DFT results

| formula | symmetry | case | theory | remark | result |
|---|---|---|---|---|---|
| silver indium diselenide | R-3m, rhombohedral | tungsten incorporated on the indium sublattice, 1 in every 7 substituted | r²SCAN | - | substitution energy 2.35 eV |
| Hf2TiSiC4 | P3m1 | (11-20) surface, 8.5 Å film | HSE | - | calculated smallest direct gap 1.539 eV |
| CaLa3In12 | P4/mmm, tetragonal | neutral indium vacancy (site 1 of 5), periodic cell with 32 atoms | r²SCAN | - | mean outward shift of the defect site's first shell of neighbours -0.056 Å; largest shift of a host atom 0.364 Å |
| Ta3TiVC5 (110) surface | I4mm, tetragonal | 8.7 Å thick | OFR2 | doubtful: it includes the strain energy of another functional's geometry | surface energy 1.61 J/m² |
| Ni5GeAs2 | Immm | (001) surface, 11.2 Å film | PET-OMat-S (machine-learned potential) | - | surface energy 1.05 J/m² |
| La6SbTe3S2 | C2/m, monoclinic | phosphorus incorporated on the sulfur sublattice, 1 in every 6 substituted | BEEF-vdW | - | density of states within about 0.4 eV of the Fermi level 0.655 states/eV per atom |
| ordered Ta3W0.5Mo0.5 (100) surface | I4/mmm, tetragonal | 6.9 Å thick | GGA-PBEsol | - | surface energy 2.87 J/m² |
| HgPF6Br | P1, triclinic | atomically thin sheet, 2 monolayers | HSE06+D3 | doubtful | hole mass (harmonic mean over directions) 5.160 m_e |
| KNa2CrO4 | I-42m | (100) surface, 8.6 Å film | HISS | - | magnetic moment 0.12 μB per atom |
| cesium tetrabromogallate (100) surface | Pnma, orthorhombic | 18.2 Å thick | HSE12 | - | calculated smallest direct gap 5.109 eV |
| Nb4NiAs | P4/mcc | Ta substituting for Nb, 1 in 16 | HSE | - | substitution energy -0.01 eV |
| CoNi2 | I41/amd | (001) surface, 15.5 Å film | BEEF-vdW | doubtful: it includes the strain energy of another functional's geometry | surface energy 2.41 J/m² |
| Sc4CSn2 | I4/mmm, tetragonal | - | HSE | - | calculated band gap 0.00 eV |
| PdNiCu2 (10-10) surface | R-3m, rhombohedral | 6.0 Å thick | GGA-PBEsol | - | surface energy 1.99 J/m² |
| CaTi2Ga4 | I4/mmm | - | HSE | - | density of states within about 0.4 eV of the Fermi level 0.561 states/eV per atom |
| ordered NiSe0.5S1.5 | - | neutral selenium vacancy in a sheet, periodic cell with 36 atoms | optB86b-vdW | doubtful: the result may owe much to the strain of another method's geometry | calculated widest gap near the Fermi level 0.368 eV; calculated gap between filled and empty levels 0.368 eV |
| KTcCl3 | Cc, monoclinic | selenium incorporated on the chlorine sublattice (site 1 of 6), 1 in every 24 substituted | PBEsol+DMFT | - | largest lasting moment of a d shell in the paramagnet 0.622 μB; largest instantaneous moment of a d shell 1.772 μB |
| La2Au | Pnma, orthorhombic | copper incorporated on the gold sublattice, 1 in every 8 substituted | GGA-PBEsol | - | density of states within about 0.4 eV of the Fermi level 1.021 states/eV per atom |
| Nb2WMoC4 (11-20) surface | P3m1, trigonal | 5.9 Å thick | HSE | doubtful: it includes the strain energy of another functional's geometry | surface energy 3.16 J/m² |
| CuRhSnSe4 | Imma, orthorhombic | - | TPSSh | - | calculated widest gap near the Fermi level 0.747 eV; calculated gap between filled and empty levels 0.747 eV |
| SrPtO3 | R-3, rhombohedral | - | HSEsol+SOC | - | calculated band gap 3.03 eV |
| WTiC2 (10-10) surface | P31m, trigonal | 14.8 Å thick | MACE-MPA-0 (machine-learned potential) | - | surface energy 1.59 J/m² |
| SrAuP (100) surface | Immm, orthorhombic | 8.6 Å thick | r²SCAN | - | electron affinity 3.18 eV |
| Mn4GaAl5 | C2/m | - | MACE-MPA-0 (machine-learned potential) | - | shear modulus (Hill average) 62.94 GPa; Young's modulus (Hill average) 154.3 GPa; Poisson's ratio (Hill average) 0.226; longitudinal speed of sound in a polycrystal 6.107 km/s; transverse speed of sound in a polycrystal 3.635 km/s; elastic Debye temperature 488.1 K |
| Mn2IrAl | F-43m, cubic | neutral manganese vacancy (next to 4 Ir and 4 Mn), periodic cell with 32 atoms | PBEsol+DMFT | - | largest lasting moment of a d shell in the paramagnet 3.644 μB; largest instantaneous moment of a d shell 3.798 μB |
| Au5Ag4In2 (010) surface | Pbam, orthorhombic | 9.3 Å thick | HSE | doubtful: it includes the strain energy of another functional's geometry | surface energy 0.75 J/m² |
| AuAg4In (100) surface | Cmmm, orthorhombic | 4.1 Å thick | DFT-LDA | doubtful | density of states within about 0.2 eV of the Fermi level 0.424 states/eV per atom |
| Zn2WO4 | C2/c | In substituting for Zn, 1 in 8 | r²SCAN | - | lattice constant a 7.948 Å; lattice constant b 10.86 Å; lattice constant c 4.827 Å; mean distance from the doped site to its 4 nearest neighbours 2.304 Å; change in volume per atom 1.071 % |
| MgMnHfSe4 | Imma, orthorhombic | neutral manganese vacancy, periodic cell with 28 atoms | HSE | - | net spin moment of the cell 5 μB; largest spin moment on one atom 4.516 μB |
| CaTl2Br4 | C2/m | (001) surface, 15.8 Å film | sX-LDA | - | calculated band gap 3.99 eV |
| GdCu4In | F-43m, cubic | neutral gadolinium vacancy, periodic cell with 24 atoms | HSE | - | calculated gap between filled and empty levels 0.000 eV |
| TaNb2Ir | P42/mmc | neutral Ta vacancy, 32-atom cell, from the pure elements | GGA-PBEsol | - | formation energy 3.34 eV |